Calculated properties

MgCa in No. 221 by MACE-MPA-0 (machine-learned potential) -> total energy with respect to the R-3m-ordered phase -137.8 meV/atom
lithiated spinel lithium nickel oxide by DFT-PBEsol (remark: doubtful: it includes the strain energy of another functional's geometry) -> total energy with respect to the R-3m-ordered phase 0.210 meV/atom
ordered Mg₀.₅Zn₀.₅O in No. 123 by DFT (LDA) -> total energy with respect to the R-3m-ordered phase -4.421 meV/atom